Simulation summary

Compound & Symmetry & Case & Functional & Remark & Result \\
\hline
Gd$_2$S$_2$Se & Pnma & - & PBE+U & - & maximum site-projected spin moment 6.870 Bohr magnetons \\
GeSi & P6$_3$/mmc & - & DFT (r2SCAN) & doubtful: it includes the strain energy of another functional's geometry & formation energy per atom 0.47 eV/atom \\
chromium(II) chloride & Pnn2 & biaxially strained by -2.4% in the (001) plane & DFT (PBEsol) & - & magnetic moment per atom 0.00 μB/atom \\
CaMg & Pm-3m & - & DFT-LDA & - & formation energy per atom -0.14 eV/atom \\